First-principles data

| Formula | Space group | System | Theory | Remark | Result |
|---|---|---|---|---|---|
| ion-pair production in the gas phase (e + RhI(CO)3 → CO⁺ + RhI(CO)2⁻ + e) | - | - | CCSD(T)//ωB97X-D3(BJ) | not checked against measurements | thermodynamic threshold energy at 0 K 12.99 eV |
| a shorted capacitor of wurtzite Al0.75Sc0.25N (0001) between Co(0001) electrodes | - | 8 cation planes thick, ordered alloy with zigzag chains of the rarer cation, hcp Co strained to fit the film, abrupt single-domain model, planes counted from the interface that the polarization points away from | r2SCAN+rVV10 | not checked against measurements; an electrode reconstructed | out-of-plane polar cation–anion displacement in cation layer 1 0.55 angstrom; out-of-plane polar cation–anion displacement in cation layer 2 0.55 angstrom; out-of-plane polar cation–anion displacement in cation layer 3 0.55 angstrom; out-of-plane polar cation–anion displacement in cation layer 4 0.56 angstrom; out-of-plane polar cation–anion displacement in cation layer 5 0.55 angstrom; out-of-plane polar cation–anion displacement in cation layer 6 0.55 angstrom |
| gas-phase reaction SiH3I → SiH3 + I | - | - | PBE0-D3(BJ) | not checked against measurements | reaction enthalpy ΔrH at T = 298 K 301.0 kJ mol⁻¹; ΔS_rxn (298 K, 1 bar) 127 J/(mol K) |
| Ti2N | P4_2/mnm, No. 136 | hydrogen hopping between interstitial positions, fastest diffusion direction [001], 1 bar H2, dilute limit assumed, tunneling and compound formation neglected | RPBE + harmonic transition-state theory on rescaled r2SCAN geometries and vibrations | not checked against measurements; rough, as the barrier is comparable to kT | log₁₀[Φ/(atoms m⁻¹ s⁻¹)] at 800 °C 20.0 |
| Si3Ge:Ga (P-4m2, 12.5% of Ge sites, [Ga] = 1.5×10²¹ cm⁻³) | - | non-SOC calculation, ordered alloy host at its undoped r2SCAN lattice constants, periodic neutral impurity array | LAK on r2SCAN geometries | not checked against measurements | distance of EF below the VB edge 0.400 eV; conduction band edge energy measured from the Fermi level 1.258 eV |
| Si(001)-(2×1):H surface, apart from the reacting sites | - | reaction SbH3(g) → SbH2* + H* (dissociative adsorption) at the two atoms of one dimer (bare Ge and bare Ge), 2.36 nm² simulation cell | HSE06-D3(BJ)//r2SCAN+rVV10 | not checked against measurements | precursor-state adsorption energy before reaction (negative = bound) -0.98 eV; overall reaction energy, from the separated reactants to the product -2.37 eV |
| amorphous indium gallium zinc oxide with an atomic ratio of In:Ga:Zn = 4:2:3 | - | O atom (bonded to 1 In and 2 Zn; to 1 In and 3 Zn without the defect; 1.78 Å from the defect) at interstitial H (charge -1; as a hydroxyl; nearest metals In at 2.3 Å, Zn at 2.5 Å, In at 2.6 Å, Zn at 2.8 Å and In at 2.9 Å) | r²SCAN | not checked against measurements; a learned potential made the glass; metals trap two of the electrons, and in HSE06 such forms are almost never as stable as charge +1; includes a lasting rearrangement of the glass; without the cell's charged background, about 0.2 eV higher per unit of positive charge; with the core hole its sign may differ | ΔEB(O 1s, initial state) with respect to the pristine-film O average -0.60 eV; initial-state ΔBE(O 1s) vs. the same atom without the defect -0.20 eV |
| the gas-phase dissociation MoFCl4⁺ → MoFCl3 + Cl⁺ | - | - | ωB97M-V//ωB97X-D3(BJ) | not checked against measurements | energy of dissociation at 0 K 5.37 eV |
| amorphous In-Zn oxide (In:Zn = 1:1) | - | O atom (bonded to 2 In and 1 Zn; 3.03 Å from the defect) at interstitial H (charge -1; as H on metal; nearest metals In at 1.8 Å, Zn at 2.3 Å, Zn at 2.6 Å, Zn at 2.7 Å and In at 3.2 Å) | LAK on r2SCAN geometries | such values missed their lab check; a learned potential made the glass; usually not the lowest form at this charge | electric quadrupole coupling constant C_Q of the O-17 nucleus 4.23 MHz |
| amorphous indium gallium zinc oxide with an atomic ratio of In:Ga:Zn = 1:3:2 | - | 15 non-hydroxyl O atoms (those within 4 Å of the defect) at interstitial H (charge -1; as a hydroxyl; nearest metals Zn at 2.4 Å, In at 2.7 Å, In at 2.8 Å, Ga at 2.8 Å and Ga at 3.0 Å) | r²SCAN | not checked against measurements; a learned potential made the glass; it may ionize in a larger cell; metals trap two of the electrons, and in HSE06 such forms are almost never as stable as charge +1; without the cell's charged background, about 0.2 eV higher per unit of positive charge | initial-state contribution to the mean oxygen 1s binding-energy shift from the same atoms in the absence of the defect -0.06 eV |
| the gas-phase dissociation CFClBr⁺ → CFCl⁺ + Br | - | - | ωB97M-V//ωB97X-D3(BJ) | not checked against measurements | energy of dissociation at 0 K 3.85 eV |
| Cu 2-atom cluster on dimerized Si(100)-(2×1) carrying a single F on every dimer atom | - | putative ground state, reactive adsorption included | r2SCAN+rVV10 | this method missed its lab check; an atom lies within the surface; includes the cost of raising sunken adatoms to the surface; it reacts with the surface, and a lower structure may well be missing | energy gain per atom on clustering of isolated adatoms (positive if clustering is favorable) 0.34 eV |
| In-doped wurtzite AlN with In on 8.33% of cation sites | - | (0001) film, εxx = εyy = +2%, single SQS cell (Al44In4N48) | LDA | not checked against measurements | ε11^S (static, ⊥ c) 8.76; low-frequency dielectric constant for E ∥ c, clamped cell 10.30 |
| α-AlF3(01-12) carrying one AlF3 adspecies | - | ligand transfer F* + AlCl(CH3)2 → CH3* + AlFCl(CH3), which hands CH3 to the added Al atom (originally bonded to 5 F; already with 2 CH3 in place of as many F), in-plane supercell area: 1.92 nm2 | rev-vdW-DF2//r2SCAN+rVV10 | r2SCAN+rVV10 missed its lab check on barriers; a higher saddle may lie on the way | Ea from the adsorbed state 1.80 eV; TS energy relative to separated reactants -0.16 eV |
| amorphous Al2O3 on amorphous InGaZnO4 | - | In atom (bonded to 4 O at 2.07 to 2.25 Å; 2.3 Å from the defect's centre; 5.9 Å into the amorphous InGaZnO4 from the interface) at an O vacancy (charge +2; 6.4 Å into the amorphous InGaZnO4 from the interface) in a stack | HSE06 | one small model of the interface; includes a wider rearrangement of the stack; atoms move off their sites; the defect has rebonded away from its first site | q_IAO(In) in the ground state 1.10 e |
| oxygen interstitial at the Σ5 (210)[001] symmetric tilt GB in RuAl (CsCl structure type) | - | one solute per 1.19 nm² of boundary area | r²SCAN | not checked against measurements | lowest segregation energy relative to an interstitial site in bulk RuAl (negative = favored) -0.73 eV |
| beta-Si3N4 | P6_3/m, No. 176 | C_i, Cs geometry, charge q = 0 | PBEsol at r2SCAN's lattice | - | length of the defect's C-N bond 1.393 angstrom |
| SiMe4 adsorbed on bare Ge(100), with buckled dimers (p(2×2)) | - | undissociated, 0.78 molecules/nm² | HSE06-D3//r2SCAN+rVV10 | the same calculation in r2SCAN+rVV10 missed its lab check | E_slab+ads − E_slab − E_ads,free -0.64 eV |
| amorphous indium-gallium oxide (1:1 In:Ga) | - | Ga atom (bonded to 5 O; 3.61 Å from the defect) at interstitial H (charge -1; as H on metal; nearest metals Ga at 1.7 Å, In at 2.0 Å, Ga at 3.3 Å, In at 3.3 Å and In at 3.4 Å) | LAK on r2SCAN geometries | such values missed their lab check; a learned potential made the glass; usually not the lowest form at this charge | C_Q(⁷¹Ga) 21.3 MHz |
| WO3 | P2_1/c, No. 14 | Mg_i, atoms exchanged with reservoirs of the pure elements | HSE06 | a lower state may be missing; not checked against measurements | ΔHf (EF = E_VBM + Eg/2) -5.54 eV; most stable charge state with the Fermi level at midgap 2 e; E_form at the VBM (q = +2) -8.65 eV; E_form at the VBM (q = +1) -5.66 eV |
| amorphous TiO2 with 4.1 OH/nm² | - | reaction MoOCl4 → MoOCl3* + Cl*, in-plane cell area 1.46 nm², pressure of the gas 10 Pa | transition-state theory on r2SCAN+rVV10 | this method missed its lab check on sticking probabilities; a lower path may exist; one patch of a glass that a learned potential made; the product can fall back, so it assumes a further step that takes 1 s | log10(r_net / s⁻¹) per site at 150 °C, competing reactions neglected 3.6; log10(r_net / s⁻¹) per site at 250 °C, competing reactions neglected 0.5; log10(r_net / s⁻¹) per site at 350 °C, competing reactions neglected -1.9; log10(r_net / s⁻¹) per site at 450 °C, competing reactions neglected -3.6 |
| F on O's site in amorphous In2O3 | - | at an O site originally bonded to In at 2.06 Å, In at 2.13 Å, In at 2.21 Å, In at 2.44 Å | HSE06 | a learned potential made the glass; not checked against measurements; one site in one model; the ion has left its site, so it's more like an interstitial near a neutral vacancy; includes a lasting rearrangement of the glass | (-1/+1) CTL below the CBM -1.35 eV |
| amorphous In-Ga-Zn oxide (In:Ga:Zn = 10:1:1) | - | In atom (bonded to 5 O at 2.02 to 2.23 Å), defect-free, quenched sample 1 | HSE06 on r2SCAN geometries | such values missed their lab check, which had only other elements; a learned potential made the glass | ¹¹⁵In quadrupolar coupling constant C_Q 199 MHz |
| the aqueous cleavage of the Sn-O bond of Sn(OH)3-OGa(OH)2(H2O) (a cluster model of an oxide of In, Ga, Zn or Sn, such as IGZO or ITO) by H3PO4 | - | 3 further explicit waters, etchant at 1 mol/L, a path on which the metal first binds the new group | r2SCAN-D4/SMD//B3LYP-D4 | this method missed its lab check; the change with temperature is unreliable; rough, as its top isn't a saddle; the metal has fewer neighbors than in many solids, so may react far more easily than its film; the metal may hold too few waters; ωB97M-V's barriers on metals are below measured ones; forms with a further bridge, which can be much lower, were left out | log10(k_Eyring/s⁻¹) per bond at 80 °C with 1 mol/L etchant 4.4; log10(k_Eyring/s⁻¹) per bond at 160 °C with 1 mol/L etchant 5.9 |
| amorphous indium gallium zinc oxide with an atomic ratio of In:Ga:Zn = 1:3:6 | - | O atom (bonded to 3 Ga; 3.34 Å from the defect) at interstitial H (charge +1; as a hydroxyl; nearest metals Zn at 2.4 Å, Ga at 2.4 Å, Ga at 2.5 Å, Ga at 2.5 Å and Zn at 2.6 Å) | r²SCAN | such values missed their lab check; a learned potential made the glass; includes a lasting rearrangement of the glass | electric quadrupole coupling constant C_Q of the O-17 nucleus 6.04 MHz; electric field gradient asymmetry parameter 0.53 |
| 2H-MoTe2 | P6_3/mmc, No. 194 | Sn_Te | HSE06 | - | zero-phonon energy for hole capture at a centre of charge -1 0.69 eV; dFC (hole capture, initial charge state -1) 0.32 eV; avg. phonon energy (h⁺ capture at q = -1) 11 meV; Huang–Rhys factor (lower bound) for hole capture in the -1 charge state 30.7; ΔEb (classical, nonradiative hole capture, q = -1) 0.11 eV; luminescence peak if a centre of charge -1 captures a hole radiatively 0.37 eV |
| a Si dangling bond (backed by three Si) near the interface of SiO2 on Si(001) | - | 0.8 Å into the Si from interface 2 | HISS | one site in one model; shallow levels aren't counted | q(EF = E_VBM), Si 0.00 e; stable charge q with the Fermi energy at the bottom of the Si conduction band -1 e |
| gas-phase reaction Cd(OiPr)2 → Cd(OH)(OiPr) + propene | - | - | ωB97M-V//PBE0-D3(BJ) | not checked against measurements | reaction enthalpy ΔHr at T = 298 K 60.0 kJ mol⁻¹; ΔG_rxn at 298 K and 1 bar 3 kJ mol⁻¹; ΔG_rxn at 500 K and 1 bar -38 kJ mol⁻¹; ΔG_rxn at 700 K and 1 bar -79 kJ mol⁻¹ |
| splitting of the HF adsorbate into fluorine and hydrogen adatoms on the silicon-terminated (011) face of PtSi (unit-cell edges b < a < c) | - | - | optB88-vdW//rev-vdW-DF2 | the same calculation in rev-vdW-DF2 missed its lab check | transition-state energy relative to the adsorbed reactant 0.33 eV; transition-state energy referenced to the vapour-phase reactant 0.07 eV |
| loss of one H atom from adsorbed CH3C(CH)NH to the surface, forming CH3C(CH)N* and H*, on Si-terminated CoSi2(111) | - | - | RPBE//rev-vdW-DF2 | - | transition-state energy relative to the adsorbed reactant 1.33 eV |
| the aqueous cleavage of the B-N bond of B(OH)2-NHB(NH2)2 (a cluster model of boron nitride) by H3PO4 | - | 3 further explicit waters, etchant at 1 mol/L, associative path | ωB97M-V/SMD//B3LYP-D4 | this method missed its lab check; the change with temperature is unreliable | overall free-energy barrier ΔG‡ (80 °C, largest climb from the reactants or any earlier minimum) 49.2 kJ mol⁻¹; log10(k_Eyring/s⁻¹) per bond at 80 °C with 1 mol/L etchant 5.6; overall free-energy barrier ΔG‡ (160 °C, largest climb from the reactants or any earlier minimum) 67.0 kJ mol⁻¹; log10(k_Eyring/s⁻¹) per bond at 160 °C with 1 mol/L etchant 4.9 |
| Pt(PF3)4 adsorbed on hydroxylated α-Al2O3(0001), with 15.3 bridging OH per nm² | - | coverage 0.73 per nm², intact | ωB97M-V//r2SCAN+rVV10 | not checked against measurements | E_slab+ads − E_slab − E_ads,free -0.78 eV |